Computed values

Selenium substituting for oxygen in sapphire (Al2O3) (charge +1, spin 1/2, about C2 symmetry, nucleus: Al with 5 O at 1.76 to 2.12 Å and 1 Se at 2.33 Å, 2.33 Å from the atom with the most spin, mean of 2 alike) was studied in PBEsol on HSE06 geometries (remark: this charge is never the stable one; the isotropic part lacks core polarization), where its isotropic hyperfine parameter a for ²⁷Al equals 14.1 MHz and its b(²⁷Al) = (A_∥ − A_iso)/2 equals 3.25 MHz.

Within ωB97M-V/SMD//B3LYP-D4 with no outer waters, the aqueous conversion of [Sc(C3H2O4)(OH)(H2O)4] (pentagonal bipyramidal, singlet, ligand bound by 2 carboxyl O) to [Sc(C3H2O4)(OH)(H2O)3] (octahedral, singlet, ligand bound by 2 carboxyl O) (balanced by liquid water; ligand, in any protonation state: malonate) (remark: not checked against measurements) is found to have a standard Gibbs free energy change at 25 °C of -10.6 kJ/mol.

Cleavage on the (210) plane of SrO [Fm-3m] (cut between atomic planes 1.15 Å apart, with Sr and O outermost on both sides) was studied in PBEsol on rescaled r2SCAN geometries (remark: not checked against measurements), where its unrelaxed work of separation (both surfaces combined) equals 2.26 J/m2 and its peak cohesive stress in unrelaxed cleavage, approximated by the stress at r2SCAN's peak-stress opening equals 13.2 GPa.

Within dielectric-dependent range-separated hybrid r2SCAN, intralayer Nb interstitial in free-standing monolayer 2H-MoS2 (remark: the same atoms are lower as another defect; such values missed their lab check) is found to have a (+2/+1) defect level above the top of the valence band of -0.12 eV, a (+2/+1) defect level below the bottom of the conduction band of 2.87 eV, a position of the +2/+1 defect transition level relative to E_vac of -6.78 eV, a (+1/0) defect level above the top of the valence band of 0.72 eV, a (+1/0) defect level below the bottom of the conduction band of 2.03 eV and a position of the +1/0 defect transition level relative to E_vac of -5.94 eV.

The band of the symmetric Si-C stretch of CH3 bonded to Si (mixed with the symmetric Si-O stretch of O bonded to two Si; one mode per cell) at the reacting site before the step O-SiMe3* + MoO2Cl2 → O-MoO2Cl* + SiMe3Cl (earlier: SiMe3(NMe2) binds at O-H and loses NMe2 as HNMe2) on hydroxylated α-cristobalite SiO2(101) (single silanols, 4.9 OH/nm²) (1.6 nm² per periodic cell) was studied in r2SCAN+rVV10 (remark: less sure, as it couples to atoms that were held), where its contribution of the assigned motion to the band equals 72 %.

SiH2I2 adsorbed on the O-precovered (12.9 nm⁻²), Si-terminated (112) surface of tetragonal WSi2 (slab cell with a surface area of 1.24 nm²) was studied in rev-vdW-DF2 (remark: the surface itself rearranges; it may split as it lands; may include a further rebuilding of the surface), where its shortest I–Si bond length between adsorbate and surface equals 3.04 angstrom, its longest intra-adsorbate I-Si bond length equals 2.48 angstrom and its longest intra-adsorbate Si-H bond length equals 1.49 angstrom.

Within optB88-vdW//rev-vdW-DF2, decomposition of adsorbed CH2NH to adsorbed CH2 and adsorbed NH on Al/Ru-terminated RuAl(110) (remark: the same calculation in rev-vdW-DF2 missed its lab check) is found to have an E_a from the adsorbed reactant of 1.08 eV and an E_TS − E(gas-phase reactant) of -0.72 eV.

The O atom (of those within 4 Å) whose 1s level changes most at an O vacancy (charge +2) in In-Ga-Zn oxide (amorphous, 1:1:4 metal atomic ratio) was studied in r2SCAN with a full core hole (remark: such values missed their lab check; a learned potential made the glass; some sites include a lasting rearrangement of the glass), where its mean O K-edge NEXAFS onset of the 4 sites having 4 Zn as bonded neighbours (threshold of 0.25 Mb, spectra broadened by 1 eV and calibrated to the experimental peak of ZnO) equals 531.89 eV, its O K-edge NEXAFS centroid position (528 to 548 eV, broadened by 1 eV, energy axis calibrated on the experimental ZnO peak, mean of 24 absorbing sites) equals 538.45 eV, its O K-edge absorption centroid (528–548 eV, 1 eV broadening, calibrated to the measured ZnO peak, minimum over 24 sites) equals 537.81 eV, its O K-edge XANES centroid energy (max. of 24 sites, range 528–548 eV, broadening 1 eV, calibrated to the expt. ZnO peak) equals 538.87 eV, its 1σ spread of the O K-edge absorption centroid over 24 sites equals 0.22 eV and its O K-edge XAS centroid (528–548 eV, 1 eV broadening, calibrated to the measured ZnO peak), averaged over the 4 sites bonded to 1 Ga and 3 Zn equals 538.51 eV.

Within HSE06, interstitial O near the interface of amorphous Al2O3 on bixbyite In2O3(001) (0.0 Å into the amorphous Al2O3 from interface 2, bonded to 2 Al + 1 O at charge +2, bonded to 4 In at charge -2) (remark: one site in one model; shallow levels aren't counted) is found to have a thermodynamically stable charge state q at E_F = E_v of bixbyite In2O3 of 2 e and a ground-state defect charge q for ε_F at the conduction-band minimum of In2O3 (bixbyite) of 0.00 e.

An H atom (of a hydroxyl; nearest O at 0.979 and 2.03 Å; its O has In at 2.25 Å (which has 5 O), In at 2.27 Å (5 O), In at 2.51 Å (7 O)) at interstitial H (charge +1; as a hydroxyl; nearest metals Zn at 2.5 Å, In at 2.5 Å, In at 2.8 Å, In at 2.9 Å and Ga at 2.9 Å) in In-Ga-Zn oxide (amorphous, 3:1:2 metal atomic ratio) was studied in r2SCAN (remark: such values missed their lab check, which had only other elements; a learned potential made the glass), where its ²H NMR quadrupolar coupling parameter C_Q equals 0.259 MHz and its quadrupole asymmetry parameter η equals 0.05.

the CH2CHCH2* + O* → CH2CHCH* + OH* step on the (100) surface of Ir was studied in r2SCAN+rVV10//rev-vdW-DF2 (remark: the same calculation in rev-vdW-DF2 missed its lab check), where its activation energy E_a (reference: reactants adsorbed separately) equals 0.93 eV.

Within harmonic transition-state theory on optB88-vdW//rev-vdW-DF2, the reaction SiH3CH3* → CH3* + SiH3* on Si-terminated CoSi2(111) precovered with 16.1 Si per nm² (1.12 nm² cell) (remark: the same calculation in rev-vdW-DF2 missed its lab check on clean surfaces' barriers) is found to have a log10 of the forward rate constant in s⁻¹ at 200 °C of -5.4, a log10 of the forward rate constant in s⁻¹ at 300 °C of -2.5, a log10 of the forward rate constant in s⁻¹ at 400 °C of -0.5, a lg(k_rev/s⁻¹) at 300 °C, site-normalised, unit coverages of -10.8 and a log10 of the reactive uptake coefficient per gas-surface collision at T = 300 °C of -14.6.

Within HSE06, the vacancy–yttrium complex (v(O)–Y(Hf)) in monoclinic HfO2 (3-fold Hf-coordinated O site, mean distance 2.08 Å, total magnetic moment 0 μB for q = +1 and 1 μB for q = 0, metastable configuration for q = 0) (remark: from an extrapolated curve; such barriers missed their lab check, and real ones can be far lower) is found to have a classical electron capture barrier at charge +1 from the configuration coordinate diagram of 0.05 eV.

Within HSE06, the magnesium–carbon complex (Mg(Zr)–C(O)) in monoclinic ZrO2 (charge +1, spin 1/2, on the O site with 3 Zr at a mean 2.09 Å, about C1 symmetry, nucleus: O with 1 C at 1.40 Å and 2 Zr at 2.12 to 2.17 Å, 1.4 Å from the atom with the most spin) (remark: this charge is never the stable one) is found to have a smallest-magnitude principal value of the ¹⁷O hyperfine tensor of 5.79 MHz, a principal component of A(¹⁷O) with the second-largest magnitude of 8.46 MHz, a largest-magnitude principal value of the ¹⁷O hyperfine tensor of -36.3 MHz and a core contribution to the ¹⁷O Fermi contact term of 10.5 MHz.

one vanadium atom on an unsupported GaSe monolayer with one selenium vacancy on the upper side was studied in rev-vdW-DF2 on r2SCAN+rVV10 geometries (remark: not checked against measurements; assumes that the spin changes freely; leaving the opening costs more), where its trans-sheet penetration energy barrier measured from the deepest adsorption or binding site equals 2.55 eV.

a threefold-coordinated Si with two Si and one O neighbours and a dangling bond, near the SiO2/Si(001) interface (model 3) (0.7 Å into the Si from interface 2, total charge -1, reaction: Si-H + H in a bond of the channel → bare Si + H2) was studied in HSE06 (remark: one path at one site in one model; the bonds that change differ from those named; this method missed its lab check), where its energy of the initial state relative to the neutral dangling bond alone, H2 in the gas and an electron at the conduction edge of Si equals -0.01 eV.